- clean TiN(100), reaction Ru(tmm)(CO)3 → Ru(tmm)(CO)2* + CO* (Ru(tmm)(CO)3 = tricarbonyl(trimethylenemethane)ruthenium) at a full inhibitor layer of 1,3-dimethylimidazol-2-ylidene (bound by IMe → C5H7N2* + ½ H2; 3.4 per nm²), less one molecule per cell,, cell footprint 1.78 nm², gas pressure set to 10 Pa: transition-state theory on r2SCAN+rVV10 (remark: not checked against measurements; a higher saddle may lie on the way; an unconfirmed saddle; its electronic state is in doubt; with estimated vibrations) Arrhenius activation energy of the reaction from the adsorbed state (250 °C) 1.40 eV, log10 of the prefactor of the reaction from the adsorbed state in s⁻¹ (250 °C) 11.3, log10 of the rate constant of the reaction from the adsorbed state in s⁻¹ (250 °C) -2.2, log10 of the reverse rate constant in s⁻¹ (250 °C) 3.3, log10 of the forward rate per site in s⁻¹, ignoring the reverse reaction (250 °C) -8.7
- clean Cu(111), reaction [C4H9S]* + Ru(acac)2(CO)2 → acac* + [C4H9S]Ru(acac)(CO)2 (Ru(acac)2(CO)2 = bis(acetylacetonato)dicarbonylruthenium) at a full inhibitor layer of butanethiol (bound by BuSH → C4H9S* + ½ H2; 6.1 per nm²), cell footprint 1.48 nm², gas pressure set to 10 Pa: transition-state theory on r2SCAN+rVV10 (remark: not checked against measurements; a structure isn't fully relaxed; a surface atom is drawn up, over an unknown barrier; an inhibitor lifts off the surface, over an unknown barrier; from a constrained structure, not a true saddle; the final products' energy is unknown; with estimated vibrations) log10 of the net rate per site in s⁻¹, ignoring competing reactions (150 °C) -51.6, log10 of the net rate per site in s⁻¹, ignoring competing reactions (250 °C) -42.2, log10 of the net rate per site in s⁻¹, ignoring competing reactions (350 °C) -35.7
- amorphous HfO2 with 6.7×10¹⁴ OH/cm², reaction Hf(NMe2)4 → HfC8H24N4(H)* (in which the surface's O-H bond parts, with what it took from the surface in brackets; Hf(NMe2)4 = tetrakis(dimethylamido)hafnium) at a full inhibitor layer of butyltrihydroxysilane (bound by Si(nBu)(OH)3 + OH* → SiC4H11O3* + H2O; 4.2 per nm²), less one molecule per cell,, cell footprint 1.19 nm², gas pressure set to 10 Pa: transition-state theory on ωB97M-V//r2SCAN+rVV10 (remark: not checked against measurements; from a constrained structure, not a true saddle; one patch of a glass that a learned potential made; the reference layer relaxed to a lower form; with estimated vibrations) log10 of the rate constant of the reaction from the adsorbed state in s⁻¹ (250 °C) 8.7
- α-cristobalite SiO2(101) with 4.9 NH2 per nm², reaction N-H* + HfCp(NMe2)3 → N-Hf(C5H5)(NMe2)2* + HNMe2 (HfCp(NMe2)3 = (cyclopentadienyl)tris(dimethylamido)hafnium), 1.63 nm² cell: r2SCAN+rVV10 (remark: the slab has a lower form; the surface is metastable, as it has a lower form) length of the new Hf-N bond in the product 2.06 Å
- bare Ru(0001), reaction Hf(NMe2)4 → Hf(NMe2)3* + NMe2* (Hf(NMe2)4 = tetrakis(dimethylamido)hafnium) at a full inhibitor layer of CF3C2H4SH (bound by CF3C2H4SH → C3H4SF3* + ½ H2; 5.7 per nm²), less one molecule per cell,, 1.57 nm² cell: r2SCAN+rVV10 (remark: not checked against measurements; a surface atom is drawn up, over an unknown barrier; from a constrained structure, not a true saddle; the reference layer relaxed to a lower form) transition-state energy (relative to the separated reactants) 5.54 eV, activation barrier (from the adsorbed state) 6.11 eV, shift of the transition-state energy by the inhibitor (inhibited less uninhibited surface, each at its best site) 8.73 eV
- clean NiAl(110), MoOCl4 adsorbed, 0.92 nm² periodic slab model: transition-state theory on rev-vdW-DF2//r2SCAN+rVV10 (remark: not checked against measurements) Arrhenius activation energy of molecular desorption (250 °C) 2.68 eV, log10 of the rate constant of molecular desorption in s⁻¹ (150 °C) -14.8, log10 of the rate constant of molecular desorption in s⁻¹ (250 °C) -8.7, log10 of the rate constant of molecular desorption in s⁻¹ (350 °C) -4.6, log10 of the rate constant of molecular desorption in s⁻¹ (450 °C) -1.6
- clean W(110), tetrakis(ethylmethylamido)hafnium adsorbed on a full inhibitor layer of butanethiol (bound by BuSH → C4H9S* + ½ H2; 6.1 per nm²), 1.48 nm² periodic slab model: optB88-vdW//r2SCAN+rVV10 (remark: not checked against measurements) molecular adsorption energy (negative if bound) -0.81 eV
- bare cubic TaN(100), distorted, reaction Hacac → C5H8O2* (in which its C bonds to the surface's N; Hacac = acetylacetone (enol)), 1.54 nm² periodic slab model: optB88-vdW//r2SCAN+rVV10 (remark: r2SCAN+rVV10 missed its lab check on barriers; a structure isn't fully relaxed; its electronic state is in doubt; the ideal slab's distortion is peculiar to this cell) activation barrier (from the adsorbed state) 1.77 eV, transition-state energy (relative to the separated reactants) -1.39 eV
- β-Si3N4(0001) with 6.0 OH and 6.0 NH per nm², carrying the product of Ru(chd)(CO)3 → Ru(chd)(CO)2* + CO, reaction Ru(chd)(CO)2* + H2 → Ru(chd)(CO)(H2)* + CO, 1.50 nm² periodic slab model: r2SCAN+rVV10 (remark: not checked against measurements; the reference surface relaxed to a lower form; the slab has a lower form) activation barrier (from the adsorbed state) 1.53 eV, transition-state energy (relative to the separated reactants) 1.45 eV, largest barrier from a minimum on the path itself 1.72 eV, reaction energy (from the separated reactants to the adsorbed products) 1.22 eV, reaction energy (from the separated reactants to the separated products) 1.33 eV, desorption energy of the gaseous product 0.11 eV
- amorphous WO3 with 4.1 OH per nm² (a model of tungsten's native oxide), carrying the product of O-H* + Mo(NtBu)2(NMe2)2 → O-Mo(NtBu)2(NMe2)* + HNMe2, reaction Mo(NtBu)2(NMe2)* + H2 → MoH(NtBu)2* + HNMe2, 1.46 nm² periodic slab model: optB88-vdW//r2SCAN+rVV10 (remark: not checked against measurements; one patch of a glass that a learned potential made; the precursor's own reaction is doubtful) activation barrier (from the adsorbed state) 1.42 eV, transition-state energy (relative to the separated reactants) 1.28 eV, reaction energy (from the separated reactants to the adsorbed products) -0.11 eV, reaction energy (from the separated reactants to the separated products) 0.73 eV, desorption energy of the gaseous product 0.84 eV
- native-oxide model for ruthenium consisting of a disordered RuO2 layer on Ru(0001) with 3.8 OH per square nanometre, reaction HfCp(OMe)3 → Hf(OMe)3* + C5H5* (HfCp(OMe)3 = (cyclopentadienyl)trimethoxohafnium), 1.57 nm² periodic slab model: RPBE//r2SCAN+rVV10 (remark: not checked against measurements; its electronic state is in doubt; one patch of a glass that a learned potential made) reaction energy (from the separated reactants to the adsorbed products, with the surface annealed) 0.38 eV
- hydrogen-terminated silicon (110) surface with one H atom on each topmost Si, reaction Si-H* + MoOCl4 → Si-MoOCl3* + HCl, 1.25 nm² periodic slab model: optB88-vdW//r2SCAN+rVV10 (remark: not checked against measurements) reaction energy (from the separated reactants to the adsorbed products) 0.34 eV, reaction energy (from the separated reactants to the separated products) 0.61 eV, reaction energy (from the separated reactants to the separated products, with the surface annealed) 0.35 eV, desorption energy of the gaseous product 0.27 eV
- wurtzite CoO(0001) with 5.7 bridging OH per nm² (a model of cobalt's native oxide), carrying the product of Ru(dmbd)(CO)3 → Ru(dmbd)(CO)2* + CO, reaction Ru(dmbd)(CO)2* + H2 → RuH(CO)2(dmbd·H)*, 1.40 nm² cell, gas at 10 Pa: transition-state theory on rev-vdW-DF2//r2SCAN+rVV10 (remark: not checked against measurements; this method nearly closes the oxide's gap) log10 of the rate constant of the reaction from the adsorbed state in s⁻¹ (250 °C) -3.2
- hydroxylated monoclinic ZrO2(-111), with 4.5 bridging OH per nm², carrying the product of O-H* + Ru(dmpd)2 → O-Ru(dmpd)* + Hdmpd, reaction Ru(dmpd)* + H2 → RuH* + Hdmpd, 1.33 nm² cell, gas at 10 Pa: transition-state theory on ωB97M-V//r2SCAN+rVV10 (remark: not checked against measurements; includes a rearrangement of the surface; the precursor's own reaction is doubtful; with estimated vibrations) log10 of the rate constant of the reaction from the adsorbed state in s⁻¹ (250 °C) 5.2
- bare Rh(111), reaction [C6H6N]* + Ru(tmm)(CO)3 → [C6H6N]Ru(tmm)(CO)2* + CO (Ru(tmm)(CO)3 = tricarbonyl(trimethylenemethane)ruthenium) at a full inhibitor layer of aniline (bound by aniline → C6H6N* + ½ H2; 3.0 per nm²), less one molecule per cell,, 0.99 nm² cell, gas at 10 Pa: transition-state theory on optB88-vdW//r2SCAN+rVV10 (remark: not checked against measurements; from a constrained structure, not a true saddle; its electronic state is in doubt; r2SCAN+rVV10's magnetism here may be an artefact; with estimated vibrations) Arrhenius activation energy of the reaction from the adsorbed state (250 °C) 0.32 eV, log10 of the rate constant of the reaction from the adsorbed state in s⁻¹ (250 °C) 8.3, log10 of the reverse rate constant in s⁻¹ (250 °C) 1.5, log10 of the forward rate per site in s⁻¹, ignoring the reverse reaction (250 °C) 2.0